Calculated properties

| Compound | Case | Method | Remark | Initial-state Zn 1s binding-energy shift (relative to its element's mean in the defect-free film) [eV] | Initial-state Zn 1s binding-energy shift (relative to the same atom without the defect) [eV] |
|---|---|---|---|---|---|
| amorphous Ga-Zn oxide (Ga:Zn = 1:5) | Zn atom (bonded to 4 O; 3.10 Å from the defect) at an O vacancy (charge 0; the missing O was bonded to 2 Ga and 1 Zn; nearest metals Ga at 1.3 Å, Ga at 1.5 Å, Zn at 2.6 Å, Zn at 3.1 Å and Zn at 3.1 Å) | DFT-r2SCAN | not checked against measurements; a learned potential made the glass; with the core hole its sign may differ | -0.51 | -0.11 |
| a-InZnO (In:Zn = 1:5) | Zn atom (bonded to 4 O; 3.11 Å from the defect) at two interstitial H from a split H2 (charge 0; as one H on metal and a hydroxyl; the metals nearest to either H are Zn at 1.7 Å, Zn at 1.7 Å, Zn at 2.3 Å, Zn at 2.4 Å and Zn at 2.6 Å) | DFT-r2SCAN | not checked against measurements; a learned potential made the glass; with the core hole its sign may differ | -0.08 | 0.03 |